Task: estimate the r2SCAN+rVV10 + transition-state theory with a kT/h prefactor result for a Si dangling bond (backed by two Si and one O) near the interface of HfO2/SiO2 on Si(001) (0.6 Å into the Si from interface 1, the upper (001) face of Si against SiO2, total charge 0, reaction: Si• + H2O → Si-OH + H) (remark: one path at one site in one model; the released atom ends up bonded, not free; an end point may not be fully relaxed; not checked against measurements).
Answer: order of magnitude, log10(k/s⁻¹), of the forward rate with zero-point vibrational energy correction at 125 °C -9.6, order of magnitude, log10(k/s⁻¹), of the forward rate with zero-point vibrational energy correction at 400 °C -0.2, log10 k_−1 (k_−1 in s⁻¹, reverse step, ZPE-corrected) at 125 °C 5.4 and log10 k_−1 (k_−1 in s⁻¹, reverse step, ZPE-corrected) at 400 °C 8.7

Q: What does HSE06 give for the As_{Si}–Va_{C} complex in 4H-silicon carbide (P63mc) (C(h) and Si(h) sites, M = 0 μB (q = +1) and 1 μB (q = 0)) (remark: such values missed their lab check)?
A: The relaxation energy in charge state +1, from the equilibrium geometry of charge state 0 is 0.54 eV, the Huang–Rhys factor in charge state +1, starting from the geometry of charge state 0 is 14, the 1D effective phonon energy ħΩ, charge +1, +1/0 CCD is 34 meV, the relaxation energy in charge state 0, from the equilibrium geometry of charge state +1 is 0.59 eV, the Huang–Rhys factor in charge state 0, starting from the geometry of charge state +1 is 14 and the 1D effective phonon energy ħΩ, charge 0, +1/0 CCD is 38 meV.

Task: estimate the HSE06 on r2SCAN geometries result for GaAs (space group F-43m) doped with 8.1×10²⁰ cm⁻³ Se occupying 3.7% of the As sublattice (non-SOC calculation, ordered array of neutral impurities, host at its undoped r2SCAN lattice constants) (remark: not checked against measurements).
Answer: v_doped/v_undoped (band velocity at the Fermi surface, supercell folding corrected) 0.97, unfolded spectral weight at the Fermi level 93 %, contribution of selenium orbitals to the band on the Fermi surface (FS) 4.9 % and host band weight on the substitution site before doping (at the Fermi surface) 1.4 %

Task: estimate the PBEsol on HSE06 geometries result for the H_{i}–H_{i} complex in wurtzite aluminum nitride (P63mc) (charge -1, spin 1/2, about C3v symmetry, nucleus: H with 3 Al at 2.00 to 2.01 Å, 3 N at 2.14 Å and 1 H at 2.22 Å, part of the defect and with the most spin) (remark: this charge is never the stable one).
Answer: ¹H isotropic hyperfine coupling constant 907 MHz, ¹H anisotropic hyperfine constant b (A∥ = a + 2b) 1.44 MHz and net spin within the atom's Voronoi cell 0.443 electrons